m-hafnia, niobium–vacancy defect pair (NbHf–VO), 4-fold Hf-coordinated O site, mean distance 2.20 Å, total magnetic moment 0 μB for q = +1 and 1 μB for q = 0 by HISS + one-dimensional multiphonon theory with HSE06 coupling (remark: other routes probably dominate; such values missed their lab check badly, and real capture can be far faster) → direct multiphonon capture cross-section at 300 K (electron capture at charge +1) 3.5e-18 cm²
diamond cubic silicon, vacancy–lithium defect pair (V_Si–Liᵢ), μ_tot(q = -1) = 2 μB, μ_tot(q = -2) = 1 μB by HSE06 + one-dimensional multiphonon theory (remark: the spin is unsure; such values missed their lab check badly, and real capture can be far faster) → direct multiphonon capture cross-section at 300 K (electron capture at charge -1) 1.2e-16 cm², direct multiphonon capture cross-section at 150 K (electron capture at charge -1) 6.1e-17 cm², direct multiphonon capture cross-section at 450 K (electron capture at charge -1) 1.4e-16 cm², direct multiphonon capture coefficient at 300 K (electron capture at charge -1) 2.5e-09 cm³/s, activation energy of the capture cross-section near 300 K (electron capture at charge -1) 0.02 eV
wurtzite GaN (P63mc), interstitial Rh, net spin 0 μB at charge +3 and 1 μB at charge +2 by HSE06 + one-dimensional multiphonon theory (remark: the repulsion is overstated; such values missed their lab check badly, and real capture can be far faster) → direct multiphonon capture cross-section at 300 K (hole capture at charge +2) 1.9e-20 cm², direct multiphonon capture cross-section at 150 K (hole capture at charge +2) 1.1e-21 cm², direct multiphonon capture cross-section at 450 K (hole capture at charge +2) 6.9e-20 cm², direct multiphonon capture coefficient at 300 K (hole capture at charge +2) 1.9e-13 cm³/s, activation energy of the capture cross-section near 300 K (hole capture at charge +2) 0.09 eV
4H-silicon carbide, cadmium on the silicon site (CdSi), Si_h site, net magnetic moment 3 μB when the charge is +1 and 2 μB when it is 0 by r2SCAN + one-dimensional multiphonon theory with HSE06 coupling (remark: other routes probably dominate; depends on where the coupling is taken; such values missed their lab check badly, and real capture can be far faster) → direct multiphonon capture cross-section at 300 K (hole capture at charge 0) 1.5e-17 cm²
β-silicon nitride, iron at an interstitial site (Feᵢ), net magnetization 2 μB (q = 0), 3 μB (q = -1), metastable geometry for q = -1 by HSE06 + one-dimensional multiphonon theory (remark: the carrier changes its orbital on the way; from an extrapolated curve; other routes probably dominate; such values missed their lab check badly, and real capture can be far faster) → direct multiphonon capture cross-section at 300 K (electron capture at charge 0) 5.6e-20 cm², direct multiphonon capture cross-section at 150 K (electron capture at charge 0) 1.1e-21 cm², direct multiphonon capture cross-section at 450 K (electron capture at charge 0) 3.3e-19 cm², direct multiphonon capture coefficient at 300 K (electron capture at charge 0) 7.7e-13 cm³/s, activation energy of the capture cross-section near 300 K (electron capture at charge 0) 0.13 eV
InGaZnO₄ (IGZO) (P2/m), silicon–vacancy defect pair (SiGa–VO), cation-ordered structure, O site coordinated by 2 Ga + 2 Zn, average distance 1.99 Å, total magnetic moment 1 μB for q = +2 and 0 μB for q = +1, metastable configuration for q = +2 by HISS + one-dimensional multiphonon theory with HSE06 coupling (remark: one charge is never the lowest (negative U); the pair isn't bound at some charges; other routes probably dominate; depends on where the coupling is taken; such values missed their lab check badly, and real capture can be far faster) → direct multiphonon capture cross-section at 300 K (hole capture at charge +1) 1.2e-21 cm²